First-principles data

- Ag5Pt3 (space group Cmmm): HSE06 hybrid DFT (remark: doubtful: it includes the strain energy of another functional's geometry) formation energy 0.00 eV/atom
- AlO4W (space group C2/m): r2SCAN meta-GGA formation energy -2.74 eV/atom
- CdCu2Sc3 (space group P4/mmm): r2SCAN meta-GGA formation energy -0.30 eV/atom
- CdF2, sheet: DFT-LDA formation energy -2.10 eV/atom
- Ag3In2 (space group C2/m): r2SCAN+SOC (remark: doubtful: it includes the strain energy of another functional's geometry) formation energy 0.03 eV/atom
- BiFe2NaO6 (space group R3), FM spin arrangement: r2SCAN meta-GGA formation energy -1.47 eV/atom
- In3O4V (space group Imm2): DFT-LDA (remark: doubtful: it includes the strain energy of another functional's geometry) formation energy -1.67 eV/atom
- AlCu2Zr5 (space group I4/mmm): WC (remark: doubtful: it includes the strain energy of another functional's geometry) formation energy -0.22 eV/atom
- lithium superoxide (space group Pnnm): HSE06 hybrid DFT formation energy -0.75 eV/atom
- Al4Co5NiTa2 (space group I4/mmm): HSE06 hybrid DFT formation energy -0.30 eV/atom
- Ba4I2PtTe (space group P2/m): r2SCAN meta-GGA formation energy -1.64 eV/atom
- Mn4NbTi3 (space group Pmmm): PET-OMat-S (machine-learned potential) formation energy -0.26 eV/atom
- Cs2I5Rh (space group P4/mmm): SevenNet-0 (machine-learned potential) formation energy -1.06 eV/atom
- BaSbSr (space group I4/mmm): PET-OMat-S (machine-learned potential) formation energy -0.81 eV/atom
- AlHfNiPd (space group P-6m2): PET-OMat-S (machine-learned potential) formation energy -0.72 eV/atom
- Ge2NiSi2Ta3 (space group Pmm2): DFT (PBEsol) formation energy -0.24 eV/atom
- BaGe2PbRu (space group I4mm): vdW-DF2 formation energy -0.25 eV/atom
- ClFH8N2 (space group F-43m): vdW-DF3-opt1 formation energy -0.79 eV/atom
- NiIrGe2 (space group P21/m): DFT-LDA (remark: doubtful: it includes the strain energy of another functional's geometry) formation energy -0.23 eV/atom
- NbVRu3Si2 (space group R3m): RPA@r2SCAN formation energy -0.53 eV/atom
- AuHgGa2 (space group Cmcm): HSE06 hybrid DFT formation energy -0.05 eV/atom
- La5SnZn2 (space group I4/mcm): r2SCAN meta-GGA formation energy -0.44 eV/atom
- Bi2K2SSc2 (space group I4/mmm): rVV10 formation energy -1.01 eV/atom
- O6Si2SrZn (space group R-3): SOGGA formation energy -2.56 eV/atom
- ordered In0.5Ga0.5As0.25Sb0.75 (space group P4mm): MS-B86bl formation energy 0.07 eV/atom
- Br3CdIn (space group Pnma): r2SCAN+rVV10 (remark: doubtful: it includes the strain energy of another functional's geometry) formation energy -1.10 eV/atom
- As2Be4NaP (space group C2/m): HSE06 hybrid DFT formation energy -0.32 eV/atom
- KInO2 (space group R-3m): SevenNet-l3i5 (machine-learned potential) formation energy -1.31 eV/atom
- GeLiRhTi (space group F-43m): DFT (PBEsol) formation energy -0.76 eV/atom
- B5N2Sb3 (space group Cm): DFT (PBEsol) formation energy 0.54 eV/atom
- AgAlHfPd (space group P-42m): MACE-MPA-0 (machine-learned potential) formation energy -0.48 eV/atom
- Be4HgSSe4 (space group R3m): HSE06 hybrid DFT formation energy -0.75 eV/atom